Task: estimate the vdW-DF3-opt1 result for a 2D sheet of Cu<sub>2</sub>MoSe<sub>4</sub>.
Answer: electron affinity χ 4.40 eV

Q: What does HSE06 hybrid DFT give for the neutral v<sub>Ru</sub> defect in V<sub>6</sub>RuPd [Pm-3, #200] (32 atoms per supercell)?
A: The average DOS within approximately ±0.4 eV of the Fermi level is 0.718 states/eV per atom.